DFT results

Formula	Method	Net magnetic moment [μB/atom]
sulvanite (Cu3VS4)	r²SCANh	0.00